Calculated properties

Crystal & Case & Method & Remark & Isotropic hf interaction constant a of ⁶⁹Ga [MHz] & Dipolar hyperfine coupling T(⁶⁹Ga) (A∥ = A_iso + 2T) [MHz] \\
\hline
GaN & Ge–Mn defect pair (Ge_Ga–Mn_Ga), charge +1, spin 2, about C1 symmetry, nucleus: Ga with 4 N at 1.93 to 1.97 Å, 3.18 Å from the atom with the most spin & r2SCAN on HSE06 geometries & the isotropic part lacks core polarization; in a test radical the isotropic part was over 25% off the all-electron value & 21.5 & 1.29 \\
beta-Ga₂O₃ & Ti replacing Ga, charge 0, spin 1/2, on the Ga site with 6 O at a mean 2.00 Å, about Cs symmetry, nucleus: Ga with 6 O at 1.93 to 2.07 Å, 3.07 Å from the atom with the most spin, mean of 2 alike & r2SCAN on HSE06 geometries & the isotropic part lacks core polarization; in a test radical the isotropic part was over 25% off the all-electron value & 219 & 1.20 \\